We ran MEAM (force field) on MnFeNi₆ (P4/mmm) (biaxially strained by -2.4% in the (110) plane) and found that its volume is 11 Å³/atom.